Calculated properties

GGA-PBEsol predicts that CsTlIn2ICl3 (Pm) has a shear modulus (Hill average) of 3.48 GPa, a Young's modulus (Hill average) of 9.35 GPa, a Poisson's ratio (Hill average) of 0.343, a longitudinal speed of sound in a polycrystal of 1.781 km/s and a transverse speed of sound in a polycrystal of 0.871 km/s.
HSE06@PBE gives GaAl5P6 (P31m) (+0.5% uniaxial strain along [11-20]) a calculated smallest direct gap of 2.930 eV.
AM05 gives Ti5Fe4Rh (P4/mmm) a magnetic moment of 0.02 μB per atom.
r2SCAN+D3(BJ)-ATM gives Ru7Ge3Si (P-6m2) a volume of 14.7 Å³ per atom.
MACE-MPA-0 (machine-learned potential) gives IrCu6 (R-3m) (remark: without LO-TO splitting) a highest zone-center phonon of 223 cm⁻¹.
SOGGA predicts that PdCoSn (P4/nmm) has a magnetic moment of 0.29 μB per atom.
r²SCAN gives RbNa2Au3BiSb (R3m) a volume of 27.7 Å³ per atom.
r²SCAN gives YbScRh2Te2 (P-4m2) ((001) plane strained biaxially by +1%) (remark: 4f levels left out) a calculated band gap of 0.00 eV.